DFT results

Within DFT (r2SCAN), BaZnSi (Pmmm) is found to have a zinc electric field gradient (V_zz) of 9.42 ×10²¹ V/m², an asymmetry parameter η of the Zn EFG tensor of 0.05, a magnitude of e²qQ/h at the Zn site of 27.8 MHz, a highest Zn NQR frequency of 8.33 MHz, a silicon electric field gradient (V_zz) of 1.50 ×10²¹ V/m² and an asymmetry parameter η of the Si EFG tensor of 0.24.
Within DFT (r2SCAN), orthorhombic HfMgSr2S5 (Cmc2_1, No. 36) is found to have a second-order elastic constant C11 of 113 GPa, a second-order elastic constant C12 of 22.9 GPa, a second-order elastic constant C13 of 24.5 GPa, a second-order elastic constant C22 of 69.5 GPa, a second-order elastic constant C23 of 28.5 GPa and a second-order elastic constant C33 of 49.8 GPa.
Within DFT (r2SCAN), La2MgAu4Ge3 (P-4m2) is found to have an elastic shear modulus of 38.6 GPa, an E-modulus of 102 GPa, a lateral contraction ratio ν of 0.32, a mass density of 10.2 g/cm^3, a hydrostatic bulk modulus of 93.4 GPa and an A_U of 0.32.
Within r2SCAN+rVV10, triclinic C12H24Cl4CuN6O8S2 (P-1, No. 2) is found to have a local magnetic moment on Cu of 0.66 μ_B.
monoclinic CuLa6Te5 (C2/m, No. 12) was studied in r2SCAN+rVV10, where its N(E_F) with SOC equals 0.58 per eV per atom.
Zr3RhAu2Al3 (P-62m) was studied in DFT (r2SCAN), where its second-order elastic constant C11 equals 229 GPa, its second-order elastic constant C12 equals 96.5 GPa, its second-order elastic constant C13 equals 121 GPa, its second-order elastic constant C33 equals 214 GPa and its second-order elastic constant C44 equals 97.2 GPa.
Within DFT (r2SCAN), tetragonal PtCo4Sc5 (P4/mmm, No. 123) is found to have a ΔH_f of -0.5 eV per atom.
Within DFT (r2SCAN), orthorhombic Ni2SrSi (Pmmn, No. 59) is found to have a mean net atomic charge of Sr from Bader analysis of 1.34 e, a mean net atomic charge of Ni from Bader analysis of -0.60 e and a mean net atomic charge of Si from Bader analysis of -0.14 e.
TiF (P3m1) was studied in r2SCAN+U+rVV10, where its plasma energy ħω_p equals 0.64 eV, its root-mean-square Fermi velocity equals 1.21 ×10⁵ m/s, its figure of merit ρ_0λ equals 153 ×10⁻¹⁶ Ω m², its plasma frequency along the direction where it is lowest equals 0.01 eV, its max. plasma freq. equals 0.78 eV and its ρλ along the most favorable axis equals 102 ×10⁻¹⁶ Ω m².
monoclinic Ag9Zr (C2/m, No. 12) was studied in DFT (r2SCAN), where its volume per atom equals 18 Å3/atom.
Within r2SCAN with spin–orbit coupling, cubic AlCrCo2 (Fm-3m, No. 225) is found to have a spin magnetization of 0.77 T. In experiments on AlCrCo2 (Fm-3m), the saturation moment per atom is 0.388 μB (at 4.2 or 5 K).
Within hybrid DFT (HSE06), triclinic C28H28Br2N4O10Zn (P-1, No. 2) is found to have a calculated energy band gap of 3.4 eV.
tetragonal GaRh2B2 (I4/mmm, No. 139) was studied in DFT (r2SCAN), where its ε_1 at 633 nm equals 7.2 and its absorptive part ε_2 of the complex permittivity for 633 nm light equals 6.2.
Within r2SCAN+U+rVV10 shifted to the HSE06 gap, monoclinic Mn2GeCl6 (C2/m, No. 12) is found to have a refractive index n (λ → ∞) of 1.99, a high-frequency dielectric constant of 3.97, an optical constant n at 589 nm of 2.06, a zero-frequency electronic birefringence Δn(0) of 0.086, a birefringence at 589 nm of 0.107 and an Abbe number (ν_d) of 20.
Within r2SCAN+rVV10, Pt2VS6 (P-1) is found to have a V spin moment magnitude (with SOC) of 1.03 μ_B and a net spin moment with SOC of 1.00 μB per formula unit.
CoF2 (P42/mnm) was studied in r2SCAN+U, where its mean net atomic charge of Co from Bader analysis equals 1.56 e and its mean net atomic charge of F from Bader analysis equals -0.78 e.
Within DFT (r2SCAN), Ti8Ge2Sb (C2/m) is found to have a second-order elastic constant C44 of 69.9 GPa, a second-order elastic constant C55 of 48.9 GPa, a second-order elastic constant C66 of 81.5 GPa, a second-order elastic constant C15 of -2.5 GPa, a second-order elastic constant C25 of 27.6 GPa and a second-order elastic constant C35 of -17.0 GPa.
BaMg2GeSi (I4mm) was studied in DFT (r2SCAN), where its imaginary part of the dielectric constant due to interband transitions at 0.5 eV equals 9.1, its imaginary part of the dielectric constant due to interband transitions at 0.75 eV equals 9.8, its imaginary part of the dielectric constant due to interband transitions at 1 eV equals 8.8, its imaginary part of the dielectric constant due to interband transitions at 1.25 eV equals 16, its imaginary part of the dielectric constant due to interband transitions at 1.5 eV equals 15 and its imaginary part of the dielectric constant due to interband transitions at 2 eV equals 18.
Within r2SCAN+rVV10, Ba2MgAg3Bi4 (P-4m2) is found to have an ε_1 at 633 nm of 10 and an absorptive part ε_2 of the complex permittivity for 633 nm light of 17.
Within DFT (r2SCAN), orthorhombic Ga3Mg5La (Cmcm, No. 63) is found to have an ε_1 at 633 nm of -6.5 and an absorptive part ε_2 of the complex permittivity for 633 nm light of 24.
Within DFT (r2SCAN), triclinic Sr13Ba2 (P-1, No. 2) is found to have a number of electrons in occupied 5p states per Ba atom of 6.0 and a normalized first moment of the occupied Ba 5p projected density of states about E_F of -14.60 eV.
Within r2SCAN+rVV10, monoclinic Al2S2BrCl (Cm, No. 8) is found to have a calculated minimum direct band gap of 3.82 eV.
CaNiRhAs2 (P4/nmm) was studied in DFT (r2SCAN), where its mean net atomic charge of Ca from Bader analysis equals 1.42 e, its mean net atomic charge of Ni from Bader analysis equals -0.19 e, its mean net atomic charge of Rh from Bader analysis equals -0.36 e and its mean net atomic charge of As from Bader analysis equals -0.43 e.
Within DFT (r2SCAN), orthorhombic Al3Ir2NiHf2Sc (Amm2, No. 38) is found to have a N(E_F) with SOC of 0.53 per eV per atom and an atomization energy per atom with SOC of 5.81 eV per atom.
Within DFT (r2SCAN), cubic ZnAu2Ti (Fm-3m, No. 225) is found to have a bulk modulus of 152 GPa.
Ni5AuZn6 (Cmmm) was studied in DFT (r2SCAN), where its elastic shear modulus equals 64.8 GPa, its E-modulus equals 172 GPa, its lateral contraction ratio ν equals 0.32, its mass density equals 9.97 g/cm^3, its hydrostatic bulk modulus equals 163 GPa and its A_U equals 1.2.
Within DFT (r2SCAN), Ag3Sn2Si3P6 (I-43m) is found to have a second-order elastic constant C11 of 110 GPa, a second-order elastic constant C12 of 59.4 GPa and a second-order elastic constant C44 of 52.2 GPa.
monoclinic Al8Zn2V (C2/m, No. 12) was studied in DFT (r2SCAN), where its number of electrons in occupied 3d states per V atom equals 4.1, its normalized first moment of the occupied V 3d projected density of states about E_F equals -1.65 eV, its number of electrons in occupied 3d states per Zn atom equals 9.9, its normalized first moment of the occupied Zn 3d projected density of states about E_F equals -7.93 eV, its number of electrons in occupied 3p states per Al atom equals 2.3 and its normalized first moment of the occupied Al 3p projected density of states about E_F equals -4.30 eV.
Within DFT (r2SCAN), tetragonal TaLaSi (P4/nmm, No. 129) is found to have a nearest-neighbour Ta–Si distance of 2.69 Å and a nearest-neighbour La–Si distance of 3.11 Å.
Within r2SCAN+rVV10 shifted to the HSE06 gap, Hg2PBr (Pmma) is found to have an a-axis refractive index at 589 nm of 2.61, a refractive index along the b axis at 589 nm of 3.68 and a n_c(589 nm) of 2.90.
triclinic CuRb4Si2O7 (P-1, No. 2) was studied in DFT (r2SCAN), where its second-order elastic constant C11 equals 58.4 GPa, its second-order elastic constant C12 equals 30.3 GPa, its second-order elastic constant C13 equals 20.5 GPa, its second-order elastic constant C22 equals 60.2 GPa, its second-order elastic constant C23 equals 34.8 GPa and its second-order elastic constant C33 equals 63.4 GPa.
Within DFT (r2SCAN), orthorhombic HfSc2P (Cmcm, No. 63) is found to have a N(E_F) with SOC of 0.66 per eV per atom and an atomization energy per atom with SOC of 5.19 eV per atom.